r2SCAN, with a core hole gives Ni2Pd3 in I4/mmm (element: Ni) a site-averaged nickel 2p3/2 XPS binding energy calculated with a core hole of 851.63 eV and a range of Ni 2p3/2 core-level binding energies across sites of 0.00 eV.